* PaO2Br [Cmcm]: r2SCAN r2SCAN electronic dielectric constant 4.33
* alpha-rhodium sesquioxide: r2SCAN r2SCAN electronic dielectric constant 14.20
* CdAl2GeP4 [I-42m]: r2SCAN r2SCAN electronic dielectric constant 8.82
* TbGaF4 [Cm]: r2SCAN r2SCAN electronic dielectric constant 2.83
* Mg3TeSe2 [Cc]: r2SCAN r2SCAN electronic dielectric constant 4.54
* wolframite-type gallium orthotantalate: r2SCAN r2SCAN electronic dielectric constant 4.62
* scandium orthoaluminate perovskite [Pnma]: r2SCAN r2SCAN electronic dielectric constant 4.11
* lead chlorobromide (PbBrCl) [Pnma]: r2SCAN r2SCAN electronic dielectric constant 5.22
* BaSr3Sc2Ga2O10 [P-62c]: r2SCAN r2SCAN electronic dielectric constant 3.50
* BaMg2Bi2 [P-3m1]: r2SCAN r2SCAN electronic dielectric constant 10.53
* rock-salt magnesium selenide [Fm-3m]: r2SCAN r2SCAN electronic dielectric constant 5.76 [experimental value: electronic permittivity 5.95 (rock-salt)]
* CdGa2SiP4 [P-42m]: r2SCAN r2SCAN electronic dielectric constant 9.78
* sodium yttrium oxide (NaYO2) [R-3m]: r2SCAN r2SCAN electronic dielectric constant 3.35
* Cs4Te2Se3S [Pm]: r2SCAN r2SCAN electronic dielectric constant 5.60
* HfO2 [P42/nmc]: r2SCAN r2SCAN electronic dielectric constant 4.73 [experimental value: HfO2 (phase not stated): electronic permittivity 4 (refractive index squared)]
* Al2Ti2GeO9 [C2/c]: r2SCAN r2SCAN electronic dielectric constant 4.94
* CaPdO2 [C2/m]: r2SCAN r2SCAN electronic dielectric constant 5.33
* SrPb4Te5 [I4/m]: r2SCAN r2SCAN electronic dielectric constant 16.58
* ZnB2Se4 [I-4]: r2SCAN r2SCAN electronic dielectric constant 7.18
* AgVWO6 [Cc]: r2SCAN r2SCAN electronic dielectric constant 5.20
* Ga3AsS3 [Cm]: r2SCAN r2SCAN electronic dielectric constant 7.20
* W3Mo3S20 [Pm]: r2SCAN r2SCAN electronic dielectric constant 8.25
* PbCd(BO3)2 [R-3]: r2SCAN r2SCAN electronic dielectric constant 4.06
* h-boron nitride [P63/mmc]: r2SCAN r2SCAN electronic dielectric constant 3.88 [experimental value: electronic permittivity 4.95 (hexagonal, in the basal plane, 298 K, pyrolytic, infrared reflectance)]